Relaxed structures from a DFT study of a Si vacancy near the interface of SiO2 on Si(111)

They can include metastable forms and reference structures, such as a clean host or a free molecule. Learned potentials proposed many of the starting structures, and made any amorphous part.

A periodic cell (H6O85Si181, charge -1, net moment 1 μB), relaxed in r2SCAN:
272
Lattice="11.5491 0 0 0 13.3358 0 -0.2515 0.7446 30.4363" pbc="T T T"
Si 11.358 1.792 0.311
Si 9.546 3.409 0.343
Si 7.672 0.172 0.619
Si 3.88 0.325 0.734
Si 1.837 3.181 0.683
Si 0.046 6.791 0.699
Si 3.715 6.756 0.742
Si 1.926 10.175 0.698
Si 5.674 10.217 0.693
Si 9.709 10.338 0.672
Si 5.65 3.525 0.828
Si 7.693 6.747 0.84
O 10.913 0.342 1.034
Si 7.713 9.12 1.342
Si 7.644 2.406 1.388
Si 9.68 5.594 1.416
Si -0.006 9.057 1.448
Si 1.829 5.504 1.496
Si 3.798 9.01 1.502
Si 2.067 12.373 1.462
Si 5.756 12.426 1.474
Si 9.683 12.626 1.46
Si 5.69 5.748 1.568
Si 3.782 2.402 1.761
Si -0.006 2.45 3.564
Si 7.674 9.105 3.741
Si 7.711 2.407 3.778
Si 9.651 5.704 3.794
Si -0.028 9.088 3.807
Si 3.814 9.091 3.849
Si 5.746 12.449 3.835
Si 1.914 12.463 3.804
Si 9.609 12.479 3.816
Si 1.869 5.696 3.852
Si 5.716 5.758 3.901
Si 3.812 2.405 4.048
Si 1.8 1.342 4.634
Si 9.681 1.375 4.575
Si -0.029 4.553 4.632
Si 7.684 4.64 4.572
Si 1.885 7.95 4.589
Si 5.756 8.003 4.612
Si 9.587 7.958 4.552
Si -0.022 11.329 4.569
Si 3.815 11.329 4.62
Si 7.685 11.323 4.571
Si 5.791 1.319 4.656
Si 3.8 4.655 4.702
Si 9.594 1.335 6.94
Si 7.679 4.658 6.94
Si 1.886 7.982 6.949
Si 9.588 7.986 6.937
Si -0.033 11.332 6.938
Si 7.676 11.325 6.943
Si 1.868 1.309 6.991
Si 5.765 1.313 7.003
Si -0.035 4.655 6.976
Si 3.808 4.664 7.033
Si 5.752 8.008 6.974
Si 3.82 11.331 6.984
Si 5.758 3.552 7.749
Si -0.037 6.882 7.75
Si 1.877 10.207 7.735
Si 9.596 10.212 7.739
Si -0.062 0.207 7.773
Si 3.811 0.221 7.776
Si 7.687 0.204 7.758
Si 1.873 3.539 7.779
Si 9.587 3.549 7.751
Si 3.814 6.898 7.763
Si 7.665 6.88 7.755
Si 5.75 10.229 7.763
Si 1.876 3.562 10.127
Si 5.757 3.563 10.099
Si 9.577 3.569 10.1
Si -0.032 6.903 10.113
Si 3.809 6.902 10.115
Si 7.657 6.898 10.129
Si 1.861 10.212 10.095
Si 5.739 10.237 10.124
Si 9.586 10.231 10.116
Si -0.072 13.548 10.134
Si 7.66 13.544 10.113
Si 3.809 13.566 10.146
Si 7.67 2.433 10.886
Si -0.065 2.45 10.888
Si 3.823 2.483 10.887
Si 1.889 5.787 10.918
Si 5.719 5.777 10.909
Si 9.594 5.795 10.891
Si -0.059 9.111 10.942
Si 3.795 9.127 10.88
Si 7.664 9.129 10.916
Si 1.863 12.43 10.88
Si 5.735 12.451 10.938
Si 9.552 12.443 10.957
Si 7.676 2.44 13.235
Si -0.065 2.465 13.234
Si 3.828 2.522 13.236
Si 9.605 5.811 13.244
Si 3.781 9.138 13.226
Si 1.844 12.424 13.228
Si 1.898 5.801 13.289
Si 5.704 5.777 13.274
Si -0.081 9.113 13.323
Si 7.658 9.145 13.283
Si 5.723 12.462 13.308
Si 9.517 12.464 13.335
Si 1.898 1.349 13.854
Si 7.679 4.676 13.937
Si 5.724 1.385 14.021
Si -0.032 4.681 14.046
Si 5.711 8.026 13.966
Si 3.775 11.344 14.039
Si 9.584 1.368 14.12
Si 1.883 8.026 14.074
Si 9.528 7.996 14.142
Si -0.108 11.351 14.072
Si 3.786 4.708 14.2
Si 7.606 11.331 14.201
Si 1.925 1.334 16.14
Si 7.697 4.659 16.251
Si 5.694 8.039 16.289
Si 5.709 1.412 16.362
Si -0.001 4.698 16.402
Si 1.886 8.053 16.438
Si 3.73 11.349 16.391
Si 11.366 11.356 16.43
Si 9.602 1.407 16.517
Si 9.485 7.942 16.543
Si 7.555 11.32 16.631
Si 3.78 4.726 16.659
Si 1.752 10.297 17.144
Si 0.056 13.613 17.078
Si 3.795 13.59 17.059
Si 1.83 3.427 17.192
Si 5.814 3.637 17.178
Si 9.614 3.684 17.246
Si 7.457 6.788 17.173
Si -0.03 6.925 17.183
Si 7.598 13.642 17.161
Si 3.847 7.054 17.336
Si 5.546 10.163 17.286
Si 9.497 10.154 17.351
H 3.738 13.645 18.542
O 6.937 6.46 18.732
O 0.512 13.764 18.668
O 7.376 0.546 18.782
O 1.578 2.935 18.771
O 6.175 3.861 18.787
O 1.589 10.396 18.778
O 9.71 3.941 18.885
O 4.11 7.468 18.942
O 5.198 9.885 18.9
O 9.58 9.941 19.006
Si 0.126 6.878 19.515
Si 1.151 1.599 19.589
Si 6.571 5.169 19.672
H 1.152 5.9 19.948
Si 4.482 8.773 19.868
O 10.192 6.343 20.017
O 7.958 11.668 20.026
O 0.534 8.354 20.114
Si 7.961 13.272 20.139
Si 9.519 4.866 20.214
Si 1.548 9.628 20.194
O 2.4 0.99 20.412
Si 8.893 10.406 20.399
O 9.458 13.804 20.369
O 7.927 4.904 20.521
O 3.08 9.237 20.534
O 5.286 5.393 20.648
O 0.025 1.954 20.687
O 5.476 8.562 21.149
O 7.946 9.292 21.084
O 1.047 10.675 21.319
Si 10.553 0.952 21.441
O 7.07 13.715 21.371
O 10.24 4.241 21.5
O 9.997 10.796 21.5
O 4.632 1.284 21.622
Si 3.044 1.418 21.824
O 11.345 12.988 21.979
Si 6.644 9.26 22.05
Si -0.175 11.375 22.106
O 2.677 2.965 22.163
Si 5.119 5.604 22.246
Si 5.983 0.904 22.398
O 1.307 6.996 22.542
O 9.901 1.866 22.617
O 6.553 6.228 22.633
O 6.225 10.745 22.563
O 3.854 6.54 22.676
Si 10.427 3.397 22.853
H 0.544 7.426 22.934
O 5.016 4.223 23.083
O 2.494 13.836 23.057
O 6.602 2.166 23.167
O 0.399 3.303 23.311
Si 1.967 3.446 23.547
Si 2.471 6.471 23.542
O 6.998 8.533 23.472
O 5.654 13.112 23.479
O -0.064 11.025 23.67
Si 6.028 11.618 23.914
Si 5.985 3.358 24.042
O 2.31 4.936 23.977
Si 6.952 7 23.982
O 9.708 4.174 24.051
O 8.383 6.466 24.547
Si 2.269 0.862 24.645
O 7.212 4.188 24.63
O 2.442 2.465 24.744
O 4.777 11.13 24.808
O 7.357 11.654 24.849
O 2.338 7.281 24.947
Si 8.611 4.896 24.951
O 5.752 6.68 25.039
O 2.247 11.099 25.001
Si 0.674 10.765 25.079
O 0.776 13.874 25.149
O 5.141 2.818 25.303
O 0.587 9.186 25.365
H 9.895 13.434 25.375
O 3.373 13.382 25.508
Si 3.553 11.772 25.651
Si 1.451 8.024 26.08
Si 11.153 13.263 26.103
O 0.006 11.68 26.235
Si 7.542 11.886 26.446
O 8.997 4.758 26.503
Si 5.729 6.292 26.62
O 7.471 13.451 26.827
Si 5.174 3.244 26.867
O 0.322 7.159 26.88
O 8.95 11.234 26.9
O 5.855 4.718 26.954
O 7.016 7.095 27.139
O 2.462 8.588 27.211
O 6.371 11.12 27.22
O 3.786 11.438 27.22
O 4.341 6.763 27.265
O 8.546 2.366 27.51
O 3.708 3.28 27.502
O 11.007 13.964 27.566
O 5.99 2.138 27.699
O 10.906 3.333 27.66
Si 9.34 3.755 27.721
O 10.66 9.355 27.841
Si 7.372 1.337 27.88
O 1.558 1.933 28.032
O 9.469 7.035 28.049
Si 5.035 10.773 28.021
Si 10.917 7.754 28.058
Si 3.729 8.027 28.051
O 4.858 9.174 28.092
Si 9.342 10.259 28.129
Si 7.978 7.613 28.3
O 8.107 9.226 28.347
Si -0.03 1.976 28.372
Si 2.819 2.683 28.698
O 8.943 4.405 29.154
O 7.478 0.804 29.397
O 0.045 7.506 29.495
O 3.33 7.574 29.533
O 9.529 11.157 29.451
O 5.163 11.312 29.526
O 3.619 1.562 29.578
O 2.27 3.932 29.581
H 1.7 10.897 29.641
O 7.288 7.154 29.666
H 5.266 4.292 29.779

A periodic cell (H6O85Si181, charge -2), relaxed in r2SCAN:
272
Lattice="11.5491 0 0 0 13.3358 0 -0.2515 0.7446 30.4363" pbc="T T T"
Si 1.952 3.473 0.413
Si 7.765 0.13 0.731
Si 3.722 0.289 0.747
Si 5.627 10.265 0.742
Si 0.038 6.828 0.795
Si 3.795 6.936 0.764
Si 1.809 10.283 0.756
Si 9.594 10.283 0.75
Si 5.705 3.514 0.863
Si 7.695 6.698 0.888
Si 7.634 9.067 1.375
Si 1.648 12.556 1.371
Si 1.937 5.666 1.456
Si 11.47 9.082 1.513
Si 5.713 12.506 1.461
Si 9.815 12.519 1.451
Si 7.672 2.347 1.59
Si 9.903 3.217 1.592
Si 9.692 5.63 1.621
Si 5.68 5.749 1.587
Si 3.721 9.156 1.555
Si 3.72 2.437 1.657
Si 11.164 2.576 3.687
Si 1.778 12.506 3.723
Si 1.819 5.745 3.835
Si 7.565 9.161 3.773
Si 5.631 12.485 3.828
Si 9.507 12.464 3.783
Si 7.493 2.418 3.931
Si 5.638 5.807 3.924
Si 9.527 5.858 3.944
Si 11.431 9.141 3.861
Si 3.711 9.159 3.893
Si 3.633 2.481 3.961
Si 1.615 1.399 4.512
Si 7.584 4.685 4.646
Si 1.794 7.991 4.614
Si 5.656 8.055 4.639
Si 3.681 11.409 4.623
Si 7.574 11.383 4.589
Si 11.433 11.383 4.601
Si 5.556 1.339 4.69
Si 9.431 1.322 4.671
Si 3.718 4.697 4.709
Si 11.413 4.696 4.677
Si 9.477 8.085 4.653
Si 1.724 1.368 6.92
Si 5.616 1.346 7.029
Si 9.48 1.345 7.013
Si 3.722 4.694 7.042
Si 7.58 4.702 6.998
Si 11.436 4.695 7.018
Si 1.805 8.013 6.971
Si 5.659 8.045 6.998
Si 9.493 8.049 7.013
Si 3.719 11.378 6.988
Si 7.572 11.353 6.956
Si 11.428 11.365 6.961
Si 1.793 10.242 7.749
Si 7.551 0.228 7.773
Si 11.399 0.235 7.79
Si 3.662 0.266 7.774
Si 1.792 3.565 7.785
Si 5.661 3.581 7.777
Si 9.499 3.58 7.768
Si 3.731 6.924 7.777
Si 7.572 6.926 7.799
Si 11.43 6.927 7.776
Si 5.646 10.266 7.78
Si 9.502 10.271 7.781
Si 3.711 0.26 10.149
Si 1.815 3.579 10.135
Si 5.685 3.588 10.121
Si 9.514 3.591 10.115
Si 3.745 6.923 10.125
Si 11.454 6.926 10.133
Si 1.798 10.233 10.106
Si 5.667 10.265 10.137
Si 9.518 10.265 10.145
Si 7.573 13.567 10.124
Si 11.413 13.573 10.149
Si 7.585 6.93 10.163
Si 3.758 2.504 10.907
Si 7.605 2.454 10.89
Si 11.426 2.473 10.898
Si 1.832 5.803 10.92
Si 5.652 5.798 10.927
Si 9.531 5.818 10.899
Si 3.735 9.148 10.887
Si 11.428 9.133 10.949
Si 7.596 9.163 10.935
Si 1.792 12.446 10.897
Si 5.65 12.479 10.936
Si 9.481 12.476 10.963
Si -0.102 2.478 13.242
Si 7.635 2.452 13.238
Si 9.565 5.82 13.245
Si 3.746 9.144 13.228
Si 1.8 12.433 13.239
Si 3.789 2.536 13.255
Si 1.862 5.805 13.285
Si 5.659 5.79 13.288
Si 11.432 9.122 13.326
Si 7.617 9.162 13.296
Si 5.677 12.479 13.305
Si 9.472 12.481 13.337
Si 1.862 1.358 13.858
Si 7.639 4.687 13.931
Si 5.691 1.396 14.029
Si -0.065 4.693 14.04
Si 5.677 8.036 13.974
Si 3.741 11.35 14.026
Si 9.55 1.379 14.117
Si 1.852 8.025 14.061
Si 9.495 8.002 14.131
Si 11.399 11.36 14.066
Si 3.75 4.72 14.216
Si 7.566 11.348 14.202
Si 1.914 1.336 16.142
Si 7.679 4.66 16.24
Si 5.693 8.042 16.296
Si 5.702 1.414 16.372
Si -0.008 4.704 16.392
Si 1.891 8.04 16.419
Si 3.732 11.345 16.369
Si 11.359 11.355 16.419
Si 9.593 1.409 16.508
Si 9.484 7.934 16.52
Si 7.553 11.326 16.632
Si 3.767 4.732 16.679
Si 3.789 13.581 17.045
Si 1.758 10.283 17.088
Si 0.047 13.609 17.07
Si 1.815 3.428 17.194
Si 5.806 3.64 17.183
Si 9.605 3.687 17.214
Si 7.463 6.789 17.165
Si -0.028 6.929 17.178
Si 7.598 13.646 17.17
Si 9.5 10.139 17.323
Si 5.55 10.169 17.284
Si 3.856 7.063 17.355
H 3.74 13.612 18.526
O 6.969 6.462 18.736
O 1.63 10.347 18.724
O 0.499 13.75 18.665
O 7.409 0.549 18.801
O 1.544 2.934 18.774
O 6.185 3.866 18.792
O 9.706 3.945 18.853
O 5.22 9.904 18.908
O 4.139 7.485 18.962
O 9.609 9.872 18.976
Si 0.139 6.881 19.509
Si 1.169 1.573 19.575
Si 6.601 5.171 19.67
H 1.158 5.897 19.949
Si 4.512 8.796 19.884
O 10.203 6.346 20.01
O 8.025 11.632 19.953
O 0.568 8.345 20.134
Si 8.014 13.23 20.128
Si 9.541 4.861 20.185
Si 1.581 9.623 20.153
O 2.467 0.972 20.332
Si 8.931 10.359 20.359
O 9.502 13.779 20.385
O 7.954 4.896 20.524
O 3.104 9.249 20.543
O 0.094 1.881 20.737
O 5.328 5.409 20.658
O 7.976 9.27 21.072
O 5.493 8.628 21.189
O 1.084 10.738 21.208
O 10.304 4.199 21.425
O 7.131 13.583 21.395
Si 10.581 0.915 21.478
O 10.032 10.753 21.46
O 4.716 1.225 21.555
Si 3.127 1.356 21.747
O 2.766 2.89 22.137
Si 6.7 9.286 22.073
Si -0.141 11.326 22.063
O 11.32 12.941 22.068
Si 5.184 5.592 22.259
Si 6.048 0.86 22.374
O 9.936 1.87 22.627
O 6.608 6.237 22.646
O 6.391 10.789 22.616
O 3.909 6.495 22.718
O 1.351 6.921 22.67
Si 10.495 3.399 22.802
O 2.575 13.731 22.945
O 6.704 2.148 23.072
O 5.125 4.197 23.073
H 0.638 7.401 23.099
O 0.468 3.287 23.247
Si 2.034 3.348 23.515
O 7.045 8.541 23.488
O 5.684 13.126 23.506
Si 2.549 6.364 23.613
O 0.046 10.82 23.574
Si 6.11 3.316 23.997
O 9.806 4.255 23.962
O 2.433 4.81 23.985
Si 6.992 7.01 23.999
Si 6.138 11.656 23.966
Si 2.306 0.716 24.53
O 7.338 4.131 24.618
O 8.419 6.471 24.57
O 2.448 2.315 24.689
O 4.908 11.068 24.827
Si 8.712 4.902 24.92
O 2.371 10.894 24.927
O 7.432 11.803 24.939
Si 0.799 10.541 24.966
O 0.808 13.651 24.962
O 5.789 6.693 25.052
O 2.448 7.084 25.067
O 5.274 2.722 25.236
H 9.951 13.158 25.206
O 0.689 8.969 25.267
O 3.39 13.248 25.415
Si 3.617 11.655 25.61
Si 11.216 12.987 25.916
Si 1.549 7.907 26.134
O 0.095 11.433 26.105
O 9.19 4.738 26.449
Si 7.671 12.035 26.536
Si 5.769 6.259 26.624
Si 5.293 3.169 26.796
O 11.042 2.894 26.942
O 5.885 4.676 26.874
O 9.017 11.239 26.945
O 7.836 13.599 26.92
O 0.415 7.124 27.003
O 7.076 7.002 27.165
O 2.565 8.588 27.19
O 3.82 11.402 27.193
O 4.417 6.743 27.333
O 6.428 11.415 27.34
O 3.824 3.131 27.395
O 11.162 13.645 27.397
O 6.156 2.129 27.648
Si 9.777 3.716 27.551
O 1.715 1.786 27.823
Si 0.122 1.748 27.925
O 8.658 2.609 27.909
O 5.03 9.205 27.908
O 10.677 9.336 27.87
Si 7.559 1.438 28.015
O 9.502 7.02 28.038
Si 3.865 8.089 28.028
Si 5.101 10.821 28.015
Si 10.943 7.741 28.119
Si 9.349 10.23 28.168
Si 8.013 7.584 28.312
O 8.095 9.198 28.285
Si 2.897 2.588 28.583
O 10.308 4.426 28.922
O 2.37 3.933 29.335
O 7.5 0.839 29.498
O 11.205 2.071 29.455
O 3.483 7.777 29.547
O 9.462 11.081 29.52
O 3.591 1.51 29.573
O -0.003 7.52 29.585
O 5.082 11.231 29.556
O 7.372 7.122 29.7
H 1.576 10.9 29.701
H 5.415 4.27 29.806
Si 11.001 3.556 30.185

A periodic cell (H6O85Si181, charge +2), relaxed in HSE06:
272
Lattice="11.5491 0 0 0 13.3358 0 -0.2515 0.7446 30.4363" pbc="T T T"
Si 9.529 3.569 0.565
Si 9.719 10.452 0.64
Si 7.648 0.249 0.655
Si 0.01 6.877 0.718
Si 3.693 6.859 0.718
Si 1.869 10.215 0.704
Si 5.651 10.307 0.677
Si 3.877 0.395 0.808
Si 1.824 3.257 0.768
Si 5.637 3.658 0.815
Si 7.659 6.895 0.846
O 10.944 0.558 1.125
Si 7.699 9.254 1.342
Si 7.591 2.498 1.403
Si 11.28 2.197 1.46
Si 1.822 5.607 1.485
Si 9.618 5.768 1.489
Si 3.799 9.108 1.534
Si 11.495 9.131 1.487
Si 5.753 12.472 1.549
Si 9.717 12.759 1.484
Si 5.668 5.877 1.586
Si 2.241 12.288 1.656
Si 3.803 2.514 1.756
Si 7.641 9.165 3.743
Si 7.649 2.472 3.796
Si 11.451 2.454 3.83
Si 1.862 5.748 3.845
Si 9.589 5.787 3.841
Si 11.491 9.13 3.839
Si 9.577 12.507 3.831
Si 5.686 5.82 3.914
Si 3.785 9.123 3.874
Si 1.869 12.474 3.931
Si 5.723 12.491 3.892
Si 3.8 2.472 4.048
Si 7.641 4.695 4.607
Si 11.485 4.67 4.646
Si 1.854 7.991 4.611
Si 9.544 8.03 4.592
Si 5.738 8.054 4.635
Si 11.469 11.347 4.632
Si 7.66 11.358 4.607
Si 1.83 1.371 4.685
Si 5.753 1.364 4.689
Si 9.543 1.367 4.666
Si 3.778 4.713 4.723
Si 3.823 11.338 4.676
Si 1.838 1.351 7.039
Si 5.734 1.356 7.032
Si 9.548 1.367 7.015
Si 7.642 4.702 6.967
Si 11.487 4.683 6.997
Si 1.86 8.012 6.967
Si 5.725 8.048 6.991
Si 9.555 8.031 6.966
Si 3.785 11.364 7.033
Si 7.653 11.36 6.973
Si 11.48 11.363 6.988
Si 3.784 4.703 7.051
Si 7.643 0.231 7.795
Si 11.458 0.238 7.802
Si 3.786 0.258 7.802
Si 1.852 3.583 7.798
Si 5.729 3.591 7.772
Si 9.552 3.593 7.772
Si 3.792 6.935 7.774
Si 7.635 6.921 7.775
Si 11.481 6.917 7.755
Si 1.845 10.232 7.759
Si 9.563 10.246 7.777
Si 5.728 10.262 7.782
Si 1.855 3.586 10.143
Si 5.735 3.589 10.114
Si 9.555 3.598 10.117
Si -0.057 6.925 10.117
Si 3.788 6.925 10.122
Si 7.631 6.927 10.141
Si 1.836 10.233 10.113
Si 5.715 10.264 10.141
Si 9.563 10.257 10.142
Si 7.634 13.569 10.141
Si 3.783 0.258 10.165
Si 11.456 13.573 10.158
Si -0.086 2.476 10.893
Si 3.804 2.508 10.895
Si 7.649 2.459 10.893
Si 1.867 5.811 10.912
Si 5.698 5.801 10.912
Si 9.568 5.824 10.892
Si -0.082 9.13 10.949
Si 3.773 9.148 10.879
Si 7.641 9.154 10.924
Si 1.842 12.45 10.89
Si 5.709 12.476 10.947
Si 9.531 12.467 10.97
Si -0.081 2.48 13.233
Si 3.818 2.536 13.24
Si 7.663 2.456 13.239
Si 9.583 5.83 13.237
Si 3.763 9.148 13.219
Si 1.832 12.437 13.234
Si 1.877 5.811 13.273
Si 5.69 5.791 13.27
Si -0.098 9.126 13.326
Si 7.642 9.162 13.284
Si 5.704 12.48 13.309
Si 9.505 12.479 13.341
Si 1.886 1.365 13.84
Si 7.664 4.69 13.932
Si 5.695 8.039 13.942
Si 5.716 1.397 14.023
Si -0.056 4.698 14.02
Si 3.765 11.35 14.029
Si 9.572 1.381 14.115
Si 1.866 8.029 14.051
Si 9.512 8.009 14.136
Si 11.431 11.365 14.069
Si 3.768 4.723 14.177
Si 7.588 11.349 14.188
Si 1.927 1.346 16.123
Si 7.689 4.657 16.245
Si 5.685 8.042 16.256
Si 5.71 1.41 16.364
Si -0.028 4.713 16.366
Si 1.873 8.034 16.403
Si 3.73 11.339 16.374
Si 11.372 11.364 16.426
Si 9.6 1.406 16.504
Si 9.469 7.948 16.531
Si 3.768 4.734 16.616
Si 7.54 11.332 16.606
Si 3.794 13.58 17.025
Si 1.809 3.458 17.137
Si 5.792 3.641 17.147
Si 7.439 6.79 17.146
Si 1.757 10.27 17.099
Si 0.064 13.627 17.06
Si 9.609 3.676 17.233
Si -0.048 6.925 17.168
Si 7.604 13.642 17.168
Si 3.845 7.049 17.294
Si 5.55 10.152 17.269
Si 9.484 10.171 17.301
H 3.746 13.613 18.504
O 0.533 0.474 18.643
O 1.516 3.014 18.719
O 6.899 6.468 18.697
O 1.633 10.297 18.731
O 7.423 0.529 18.794
O 6.125 3.877 18.755
O 9.719 3.904 18.874
O 4.13 7.438 18.898
O 5.244 9.843 18.882
O 9.546 9.98 18.951
Si 1.193 1.653 19.531
Si 0.168 6.808 19.496
Si 6.548 5.175 19.633
Si 4.535 8.719 19.839
H 1.211 5.826 19.865
O 10.262 6.258 20.053
O 0.607 8.265 20.116
Si 1.614 9.542 20.147
O 7.982 11.697 20.122
O 2.546 1.128 20.246
Si 9.505 4.821 20.201
Si 8.03 13.302 20.159
O 9.54 13.82 20.342
Si 8.9 10.394 20.368
O 7.914 4.916 20.453
O 3.143 9.183 20.517
O 0.144 1.919 20.729
O 5.297 5.373 20.66
O 7.977 9.252 21.03
O 5.527 8.479 21.124
O 1.12 10.617 21.242
Si 10.653 0.896 21.42
O 10.049 10.707 21.441
O 7.212 13.839 21.412
O 4.771 1.421 21.538
O 10.087 4.148 21.537
Si 3.176 1.486 21.671
O -0.144 12.893 21.912
Si 6.707 9.156 22.021
Si -0.118 11.282 22.001
O 2.704 2.959 22.161
Si 5.17 5.502 22.262
Si 6.024 0.882 22.386
O 1.367 6.75 22.591
O 6.29 10.609 22.604
O 10.051 1.76 22.666
O 6.616 6.074 22.678
O 3.923 6.422 22.765
O 2.67 13.782 22.82
Si 10.415 3.337 22.866
H 0.556 7.118 22.939
O 5.093 4.092 23.057
O 0.401 3.479 23.268
O 5.561 12.969 23.269
O 6.563 1.985 23.424
O 7.122 8.399 23.415
Si 1.964 3.396 23.53
Si 2.54 6.318 23.614
O 0.001 10.881 23.559
Si 6.023 11.562 23.865
Si 7.019 6.899 23.983
Si 5.953 3.275 24.137
O 2.453 4.79 24.119
O 9.667 3.959 24.154
Si 2.259 0.689 24.357
O 8.413 6.317 24.608
O 0.725 13.58 24.591
O 2.255 2.274 24.679
O 7.179 4.063 24.801
O 4.808 11.064 24.803
H 9.796 13.043 24.799
O 7.312 11.757 24.851
Si 8.602 4.755 25.029
O 5.804 6.66 25.049
O 2.353 7.145 25.008
Si 0.713 10.56 24.952
O 2.29 10.851 24.982
O 0.546 9.008 25.289
O 4.99 2.892 25.387
O 3.252 13.239 25.352
Si 11.078 12.995 25.484
Si 3.535 11.659 25.585
O -0.001 11.552 26.035
Si 1.448 7.929 26.082
Si 7.517 11.96 26.441
O 9.01 4.649 26.606
Si 5.724 6.339 26.63
O 10.96 0.71 26.782
O 7.505 13.527 26.85
Si 5.136 3.309 26.934
O 8.933 11.306 26.889
O 5.794 4.778 27.046
O 0.324 7.123 26.953
O 7.002 7.138 27.172
O 2.429 8.6 27.187
O 3.762 11.477 27.182
O 4.339 6.838 27.255
O 6.359 11.226 27.261
Si 0.15 1.93 27.392
O 6.042 2.234 27.717
O 3.691 3.296 27.661
O 10.99 3.29 27.654
O 8.646 2.317 27.803
O 10.642 9.39 27.798
O 1.611 1.746 27.877
Si 9.387 3.733 27.86
Si 7.36 1.353 27.954
Si 3.715 8.096 28.024
Si 5.005 10.847 28.011
O 9.447 7.077 28.057
Si 10.894 7.795 28.06
O 4.832 9.249 28.082
Si 9.341 10.313 28.099
Si 7.968 7.682 28.305
O 8.105 9.292 28.344
Si 2.749 2.602 28.739
O 9.278 4.379 29.323
O 9.568 11.21 29.426
O 7.34 0.768 29.454
O -0.016 7.603 29.524
O 3.322 7.656 29.52
O 5.088 11.384 29.526
O 3.483 1.469 29.623
O 1.924 3.693 29.592
O 7.303 7.238 29.691
H 1.692 11.062 29.657
H 5.231 4.401 29.771
